{"compound": "Pt6Si5", "space_group": "P21/m", "system": "(001) surface, ending in Pt over PtSi", "method": "r²SCAN", "WF [eV]": 5.11}
{"compound": "Y2MgFeC(110)", "space_group": "P4/mmm, #123", "system": "a half-occupied layer of Y termination above MgFeC", "method": "r²SCAN", "WF [eV]": 2.85}
{"compound": "ScTiNi2Sn2(01-12)", "space_group": "R3m, #160", "system": "2 Sn termination above 2 Ni", "method": "r²SCAN", "WF [eV]": 4.65}
{"compound": "CaZrRuO6(0001)", "space_group": "P-31c, #163", "system": "Ca termination above 3 O", "method": "r²SCAN", "WF [eV]": 5.58}
{"compound": "D019 Fe3Sn(0001)", "system": "Fe3Sn termination above Fe3Sn", "method": "r²SCAN", "WF [eV]": 4.53}
{"compound": "Nb3MoO8(010)", "space_group": "Cm, #8", "system": "Nb3MoO8 termination above Nb3MoO8", "method": "r²SCAN", "WF [eV]": 3.69}
{"compound": "Ni2CuAl(001)", "space_group": "P4/mmm, #123", "system": "CuAl termination above 2 Ni", "method": "r²SCAN", "WF [eV]": 4.23}
{"compound": "ErZnAl(10-10)", "space_group": "P63/mmc, #194", "system": "ZnAl termination above 2 Er", "method": "r²SCAN", "WF [eV]": 4.74}
{"compound": "MnFe2B4(112)", "space_group": "Immm, #71", "system": "B termination above FeB", "method": "r²SCAN", "WF [eV]": 5.02}
{"compound": "Ni2MnGa", "space_group": "I4/mmm", "system": "(101) surface, ending in half a plane of Mn over Ni", "method": "r²SCAN", "WF [eV]": 3.82}
{"compound": "Zr4CO(001)", "space_group": "P2/m, #10", "system": "Zr termination above Zr and C", "method": "r²SCAN", "WF [eV]": 3.49}
{"compound": "LaRhC2(100)", "space_group": "P41, #76", "system": "La2C termination above Rh2C3", "method": "r²SCAN", "WF [eV]": 3.32}
{"compound": "L10 PdZn(100)", "space_group": "P4/mmm, #123", "system": "Pd termination above Zn", "method": "r²SCAN", "WF [eV]": 4.42}
{"compound": "GdPd2Ge2(001)", "space_group": "I4/mmm, #139", "system": "Ge termination above 2 Pd", "method": "r²SCAN", "WF [eV]": 4.49}
{"compound": "Nb9PdAs7(21-30)", "space_group": "P-6, #174", "system": "Nb (out of Nb2As) termination above As", "method": "r²SCAN", "WF [eV]": 4.14}
{"compound": "Bi2Nb3S6(10-11)", "space_group": "P63/mcm, #193", "system": "S (out of BiS2) termination above Nb, a half-occupied layer of S, BiS (out of BiS2) and Nb", "method": "r²SCAN", "WF [eV]": 4.47}